First-principles data

triclinic SrCu2PF8 (P-1, No. 2) was studied in TM, where its calculated bandgap equals 0.00 eV. Within OFR2, orthorhombic FeNi7B4 (Cmm2, No. 35) ([001]–[010] shear strain: +1.5%) is found to have a calculated bandgap of 0.00 eV.